{"formula": "ScAgGe(11-20) slab", "sg": "P-6m2", "case": "film 8.6 angstroms in thickness", "xc": "DFT-PBEsol", "density of states within about 0.2 eV of the Fermi energy [states/eV per atom]": 0.668}
{"formula": "Ca2RuSi2(010) slab", "sg": "C2/m", "case": "film 8.5 angstroms in thickness", "xc": "DFT-PBEsol", "density of states within about 0.2 eV of the Fermi energy [states/eV per atom]": 0.497}
{"formula": "Rb2Ag2ZrSe2Te2", "sg": "C2", "case": "Rb-site Cs, substitution level 1/8", "xc": "DFT-HSE06", "computed widest gap in the density of states around E_F [eV]": 2.459, "computed energy of the lowest unoccupied state relative to the highest occupied state [eV]": 2.459}
{"formula": "MgCu4P2", "sg": "P42/mnm", "case": "(001) surface, 9.3 Å film", "xc": "DFT-HSE06", "density of states within about 0.2 eV of the Fermi energy [states/eV per atom]": 0.134}
{"formula": "Sr2TaO4", "sg": "I4/mmm", "case": "neutral Ta interstitial, 35-atom cell", "xc": "N12", "remark": "doubtful: the average over energy may be far from the value at the Fermi level itself, and can even change the other way", "density of states within about 0.4 eV of the Fermi energy [states/eV per atom]": 0.199}
{"formula": "SrAlNbO5", "sg": "C2/c", "case": "Cd substituting for Al, 1 in 4", "xc": "DFT-r2SCAN", "computed widest gap in the density of states around E_F [eV]": 3.218, "computed energy of the lowest unoccupied state relative to the highest occupied state [eV]": 0.020}
{"formula": "AcPtI", "case": "isolated sheet", "xc": "DFT-HSE06", "computed widest gap in the density of states around E_F [eV]": 0.967, "computed energy of the lowest unoccupied state relative to the highest occupied state [eV]": 0.967}
{"formula": "SrCu2Al3", "sg": "P6/mmm", "xc": "DFT-r2SCAN", "lattice parameter along the a axis [Å]": 5.499, "cell length c [Å]": 4.102, "ρ_calc [g/cm³]": 4.570, "mean distance to the closest neighbouring atom [Å]": 2.691, "average distance from Sr to its 18 nearest neighbors [Å]": 3.345}
{"formula": "GaAlNAs", "sg": "Pmn21", "case": "(100) surface, 5.2 Å film", "xc": "DFT-r2SCAN", "computed bandgap [eV]": 1.2}
{"formula": "Y6Sb2As3Te", "sg": "P-1", "case": "neutral antisite Sb on the As sublattice (site 1 of 2), 36-atom supercell, elemental reference states", "xc": "DFT-PBEsol", "ΔE_f [eV]": 1.0}
{"formula": "CaZnSi", "sg": "P63/mmc", "case": "Zn-site Ni, substitution level 1/8", "xc": "DFT-PBEsol", "remark": "doubtful", "energy of substitution [eV]": 0.1}
{"formula": "KRhTe2", "sg": "P-3m1", "xc": "DFT-PBEsol", "compression modulus [GPa]": 46}
{"formula": "Ag2HgSiSe4", "sg": "I-42m", "xc": "HISS", "computed E_g (direct) [eV]": 1.373}
{"formula": "ordered In0.2Ga0.4Al0.4P", "sg": "Cm", "xc": "r²SCAN+SOC", "computed bandgap [eV]": 1.8}
{"formula": "Ba2RhNi2", "sg": "R-3m", "xc": "DFT-r2SCAN", "density of states within about 0.2 eV of the Fermi energy [states/eV per atom]": 0.703, "stiffness matrix element C11 [GPa]": 108.8, "stiffness matrix element C12 [GPa]": 42.05, "stiffness matrix element C13 [GPa]": 1.76, "stiffness matrix element C33 [GPa]": 34.20, "stiffness matrix element C44 [GPa]": -0.40}
{"formula": "Zn8S3Te5", "sg": "Pm", "case": "neutral Zn vacancy (site 8 of 8), 32-atom cell", "xc": "DFT-HSE06", "remark": "doubtful: the moment doesn't fit the electron count, so bands are partly filled on this k-mesh", "computed widest gap in the density of states around E_F [eV]": 1.245, "computed energy of the lowest unoccupied state relative to the highest occupied state [eV]": 0.000, "total spin moment per cell [μB]": 0.503, "max. atomic spin moment m_s [μB]": 0.220}